LuO₂ [C2/m], point defect P_{O} (next to 1 O), 1 in every 16 substituted by PBEsol -> total spin magnetic moment of the cell 1 μ_B, largest local magnetic moment (spin contribution) 0.146 μ_B